Calculated properties

Within HSE06+D3, a two-dimensional (2D) nanosheet of TaSe₂H (space group #160) (2-layer stack) is found to have a height between the outermost atoms of 10.27 Å and a mean spacing of the layers of 6.789 Å.

Within r2SCAN, a neutral Cl vacancy (site 3 of 3) in a sheet of Nb3TeCl7 (33-atom cell) is found to have a height between the outermost atoms of 3.811 Å, a mean outward shift of the defect site's first shell of neighbours of 0.061 Å and a largest shift of a host atom of 0.107 Å.

Substitutional thallium on the tin site (TlSn) in a sheet of SnPS₃ (Tl doping level: 25%) was studied in PBEsol, where its height between the outermost atoms equals 3.653 Å, its mean distance from the doped site to its 6 nearest neighbours equals 3.180 Å and its change in area per atom equals 0.138 %.

A neutral Se vacancy in a sheet of ScSeCl (36-atom cell) was studied in r2SCAN, where its height between the outermost atoms equals 5.500 Å, its mean outward shift of the defect site's first shell of neighbours equals 0.110 Å and its largest shift of a host atom equals 0.153 Å.

Within r2SCAN, a neutral vacant selenium site (VSe) in a sheet of Ta₂Te₂Se (30-site supercell) is found to have a height between the outermost atoms of 4.295 Å, a mean outward shift of the defect site's first shell of neighbours of -0.002 Å and a largest shift of a host atom of 0.161 Å.

A neutral tellurium-on-titanium antisite defect (TeTi) in a sheet of GeTiTe₃ (30-site supercell) was studied in r2SCAN, where its height between the outermost atoms equals 3.727 Å, its mean outward shift of the defect site's first shell of neighbours equals 0.178 Å and its largest shift of a host atom equals 0.194 Å.

Within r2SCAN, a neutral vacant zirconium site (VZr) (site 2 of 2) in a sheet of HfZr₂S₃Se₃ (27-site supercell) is found to have a height between the outermost atoms of 3.525 Å, a mean outward shift of the defect site's first shell of neighbours of 0.314 Å and a largest shift of a host atom of 1.559 Å.

Within HSE06, a neutral Te vacancy (3-fold site) in a sheet of Te2Se (48-atom cell) (remark: doubtful: the cell may not be fully relaxed) is found to have a height between the outermost atoms of 3.755 Å, a mean outward shift of the defect site's first shell of neighbours of -0.009 Å and a largest shift of a host atom of 0.494 Å.

A film with its surfaces parallel to the (100) planes of BaCuSF (≈8 Å thick, F → H substitution at the outermost F sites) was studied in PBEsol, where its height between the outermost atoms equals 6.568 Å and its distance from a replaced site to the nearest atom of the rest of the film equals 2.514 Å.

Within r2SCAN, a neutral vacant lutetium site (VLu) in a sheet of LuScS₂Br₂ (36-site supercell) is found to have a height between the outermost atoms of 6.034 Å, a mean outward shift of the defect site's first shell of neighbours of -0.070 Å and a largest shift of a host atom of 0.229 Å.

Within HSE06, a neutral vacant tin site (VSn) (6-fold site) in a sheet of Sn₂S₃ (30-site supercell) is found to have a height between the outermost atoms of 4.670 Å, a mean outward shift of the defect site's first shell of neighbours of 0.210 Å and a largest shift of a host atom of 1.601 Å.

Within PBEsol, a neutral vacant iodine site (VI) (next to 1 Ge and 2 Sr) in a sheet of SrGe₂I₆ (27-site supercell) is found to have a height between the outermost atoms of 3.720 Å, a mean outward shift of the defect site's first shell of neighbours of -0.116 Å and a largest shift of a host atom of 0.439 Å.

Within HSE06, substitutional lead on the tin site (PbSn) (next to 4 S and 2 Se) in a sheet of HfSn₂S₃Se₃ (Pb doping level: 25%) is found to have a height between the outermost atoms of 3.080 Å, a mean distance from the doped site to its 6 nearest neighbours of 2.710 Å and a change in area per atom of 1.244 %.

A neutral Te-on-Sb antisite (site 3 of 3) in a sheet of ScSbSe2Te (30-atom cell) was studied in r2SCAN, where its height between the outermost atoms equals 7.095 Å, its mean outward shift of the defect site's first shell of neighbours equals 0.157 Å and its largest shift of a host atom equals 0.425 Å.

Within r2SCAN, a neutral vacant hafnium site (VHf) in a sheet of Hf₂ZrTiTe₈ (36-site supercell) is found to have a height between the outermost atoms of 3.600 Å, a mean outward shift of the defect site's first shell of neighbours of 0.000 Å and a largest shift of a host atom of 0.295 Å.

Within r2SCAN, a neutral vacant selenium site (VSe) (next to 2 Al and 1 Ga) in a sheet of GaAlSe₃ (60-site supercell) is found to have a height between the outermost atoms of 7.243 Å, a mean outward shift of the defect site's first shell of neighbours of -0.040 Å and a largest shift of a host atom of 0.648 Å.

Within HSE06, substitutional antimony on the bismuth site (SbBi) (site 1 of 2) in a sheet of SnGeBi₄Te₈ (Sb doping level: 12.5%) is found to have a height between the outermost atoms of 11.07 Å, a mean distance from the doped site to its 6 nearest neighbours of 3.091 Å and a change in area per atom of -0.581 %.

Within r2SCAN, a neutral O vacancy (next to 1 Mg and 2 Si) in a sheet of MgSnSi2O6 (30-atom cell) is found to have a height between the outermost atoms of 3.687 Å, a mean outward shift of the defect site's first shell of neighbours of -0.125 Å and a largest shift of a host atom of 0.341 Å.

A neutral vacant chlorine site (VCl) in a sheet of CaO₄Cl₂ (28-site supercell) was studied in r2SCAN, where its height between the outermost atoms equals 4.431 Å, its mean outward shift of the defect site's first shell of neighbours equals -0.378 Å and its largest shift of a host atom equals 0.676 Å.

Within r2SCAN, a neutral molybdenum-on-selenium antisite defect (MoSe) (site 2 of 5) in a sheet of NbMo₄SSe₉ (30-site supercell) is found to have a height between the outermost atoms of 3.655 Å, a mean outward shift of the defect site's first shell of neighbours of 0.026 Å and a largest shift of a host atom of 0.270 Å.

A two-dimensional (2D) nanosheet of ScHCl (space group #166) (2-layer stack) was studied in r2SCAN+D3(BJ), where its height between the outermost atoms equals 14.51 Å and its mean spacing of the layers equals 8.780 Å.

A two-dimensional (2D) nanosheet of SnTeS₄ (space group #31) (4-layer stack) was studied in r2SCAN+D3(BJ) (remark: doubtful), where its height between the outermost atoms equals 20.77 Å and its mean spacing of the layers equals 5.909 Å.

S substituting for Te (next to 1 Ge and 2 Sb) in a sheet of GeSbTe3 (8.33% S) was studied in r2SCAN, where its height between the outermost atoms equals 7.369 Å, its mean distance from the doped site to its 3 nearest neighbours equals 2.621 Å and its change in area per atom equals -1.285 %.

Within r2SCAN, a neutral vacant silicon site (VSi) (site 3 of 3) in a sheet of SiAs (36-site supercell) is found to have a height between the outermost atoms of 4.753 Å, a mean outward shift of the defect site's first shell of neighbours of -0.145 Å and a largest shift of a host atom of 1.177 Å.

Within r2SCAN, a substitutional selenium atom (SeAt) in a sheet of At (site fraction 1/32) is found to have a height between the outermost atoms of 0.000 Å.

Within r2SCAN, a neutral selenium-on-tin antisite defect (SeSn) (next to 5 S and 1 Se) in a sheet of Sn₃S₄Se₂ (27-site supercell) is found to have a height between the outermost atoms of 3.245 Å, a mean outward shift of the defect site's first shell of neighbours of -0.025 Å and a largest shift of a host atom of 0.031 Å.

Within HSE06, substitutional selenium on the tellurium site (SeTe) in a sheet of GeTe (Se doping level: 11.1%) is found to have a height between the outermost atoms of 1.591 Å, a mean distance from the doped site to its 3 nearest neighbours of 2.556 Å and a change in area per atom of -1.522 %.

A two-dimensional (2D) nanosheet of YHBrI (space group #186) (3-layer stack) was studied in HSE06+D3, where its height between the outermost atoms equals 19.18 Å and its mean spacing of the layers equals 7.590 Å.

A neutral Sn vacancy in a sheet of InSnSe3 (30-atom cell) was studied in r2SCAN, where its height between the outermost atoms equals 3.742 Å, its mean outward shift of the defect site's first shell of neighbours equals -0.555 Å and its largest shift of a host atom equals 1.304 Å.

Within HSE06, a neutral Br vacancy in a sheet of PtSe2Br2 (20-atom cell) is found to have a height between the outermost atoms of 4.872 Å, a mean outward shift of the defect site's first shell of neighbours of 0.058 Å and a largest shift of a host atom of 0.182 Å.

Within r2SCAN, a neutral phosphorus-on-germanium antisite defect (PGe) in a sheet of GeP (48-site supercell) is found to have a height between the outermost atoms of 4.600 Å, a mean outward shift of the defect site's first shell of neighbours of -0.068 Å and a largest shift of a host atom of 0.110 Å.

A film with its surfaces parallel to the (112̄0) planes of Cs₄KH₅ (~9 Å thick, indexed on the ordered crystal's axes, outermost Cs replaced by Rb) was studied in PBEsol, where its height between the outermost atoms equals 6.369 Å and its distance from a replaced site to the nearest atom of the rest of the film equals 2.793 Å.